Calculated properties

We ran PBEsol on scandium gallium oxide (ScGa3O6) in P-6m2 (remark: without LO-TO splitting) and found that its ω_max(Γ) is 789 cm-1.

We ran HISS on W2VSi6 in Fmmm and found that its density of states within about 0.2 eV of the Fermi energy is 0.243 states/eV per atom.

We ran r²SCAN+rVV10 on YGa2Si2 in P-3m1 and found that its density of states within about 0.2 eV of the Fermi energy is 0.269 states/eV per atom.

We ran r2SCAN on Zr3GeO8 in Pmmm and found that its formation energy from the elements is -3.13 eV/atom.